WC gives a nanosheet of BiSbSeTe₂ (ε_biax = +1% in plane) an ionization potential of 4.50 eV.

LDA predicts that a nanosheet of PtSn₂SSe₅ (ε_biax = +1.5% in plane) (remark: doubtful) has an ionization potential of 6.01 eV.

HSE06 predicts that a nanosheet of SnGeBi₄Se₈ (remark: doubtful) has an ionization potential of 5.93 eV.

HSE06@PBE gives a nanosheet of SnO an ionization potential of 6.01 eV.